Computed values

Compound & Case & Method & Remark & Result \\
\hline
the reaction chd* → cyclo[CH2CHCHCHCHCH]* + H* on Ru(0001) precovered with 2.0 CH2CHCHCH2 per nm² & 1.02 nm² cell, chd: 1,3-cyclohexadiene & r²SCAN+rVV10//rev-vdW-DF2 & the same calculation in rev-vdW-DF2 missed its lab check on clean surfaces' barriers; the barrier may be too high, as the path starts above the reactants' lowest state & activation barrier from the adsorbed reactant 0.37 eV; energy of the transition state less that on the clean surface, both relative to the gas 0.96 eV \\
the reaction HCOOH* → COOH* + H* on Ir(100) & - & optB88-vdW//rev-vdW-DF2 & the same calculation in rev-vdW-DF2 missed its lab check & activation barrier from the adsorbed reactant 0.44 eV; energy of the transition state relative to the gas-phase reactant -0.43 eV \\
the reaction MoOCl4* → MoOCl3* + Cl* on Mo(321) precovered with 7.2 CH3 per nm² & 1.11 nm² cell & r²SCAN+rVV10//rev-vdW-DF2 & the same calculation in rev-vdW-DF2 missed its lab check on clean surfaces' barriers; the layer rearranges into a higher form than its reference, and a lower one may exist; the saddle has no imaginary mode on a rigid slab; the search may have missed a lower arrangement of the layer & activation barrier from the adsorbed reactant 0.30 eV \\
the reaction PF* → F* + P* on Co/Si-terminated CoSi2(110) & - & r²SCAN+rVV10//rev-vdW-DF2 & the same calculation in rev-vdW-DF2 missed its lab check & activation barrier from the adsorbed reactant 0.42 eV \\